DFT results

compound, symmetry, case, expt., theory, calculated band gap [eV]
In2Ga3AlN6, P3m1, -, -, RPBE, 0.7
Mo2N, "I41/amd, tetragonal", -1.5% biaxial strain parallel to (001), "unstrained Mo2N (phase not stated): band gap = 0 eV (a metal, no gap)", LDA, 0.0
ZnO, -, "sheet, +0.75% biaxial strain in its plane", -, HSE06@PBE, 2.4
TaNbN2, "Imm2, orthorhombic", -, -, PBE, 0.5